Calculated properties

With DFT (r2SCAN), we obtain for the (112) surface of Y2MgIr2 in Immm a surface formation energy of 1.3 J m-2.
Calculations on the (10-14) surface of Ba2AgO2Cl in R-3m with DFT (r2SCAN) yield a surface formation energy of 0.4 J m-2.
Calculations on a (110) slab of cubic Zn$_{16}$AsS$_{15}$ in I$\bar{4}$3m (another cut of the same face) with DFT (r2SCAN) yield a surface formation energy of 0.5 J m-2.
Calculations on a (110) slab of cubic Zn$_{16}$SbS$_{15}$ in I$\bar{4}$3m with DFT (r2SCAN) yield a surface formation energy of 0.5 J m-2.
Calculations on the (100) surface of Sc3AlO in Pm-3m with r2SCAN+rVV10 yield a surface formation energy of 1.5 J m-2.
With DFT (r2SCAN), we obtain for a (001) slab of tetragonal CeMg$_{2}$Ge$_{2}$ in P4/mmm a surface formation energy of 1.1 J m-2.
Calculations on a (11$\bar{2}$0) slab of trigonal BaGaGeH in P3m1 with r2SCAN+rVV10 yield a surface formation energy of 0.9 J m-2.
Calculations on a (111) slab of Heusler ScAu$_{2}$In with DFT (r2SCAN) yield a surface formation energy of 1.1 J m-2.
Calculations on a (110) slab of tetragonal AgMg$_{26}$O$_{27}$ in I4/mmm with DFT (r2SCAN) yield a surface formation energy of 1.0 J m-2.
With DFT (r2SCAN), we obtain for a (001) slab of tetragonal Sc$_{2}$Au$_{3}$ in I4/mmm a surface formation energy of 1.4 J m-2.
Calculations on the (001) surface of Y2AsSe in P4/mmm with r2SCAN+rVV10 yield a surface formation energy of 0.8 J m-2.
With r2SCAN+rVV10, we obtain for the (10-14) surface of Ba2AuO2I in R-3m a surface formation energy of 0.4 J m-2.
Calculations on the (111) surface of TiSi31 in I-43m with DFT (r2SCAN) (remark: may be polar) yield a surface formation energy of 1.6 J m-2.
With DFT (r2SCAN), we obtain for the (110) surface of AlSi31 in I-43m a surface formation energy of 1.6 J m-2.
With DFT (r2SCAN), we obtain for a (111) slab of tetragonal AcMg$_{2}$Ga$_{2}$ in P4/mmm a surface formation energy of 0.9 J m-2.
With DFT (r2SCAN), we obtain for the (100) surface of Mg26MnO27 in Fm-3m (another cut) a surface formation energy of 1.1 J m-2.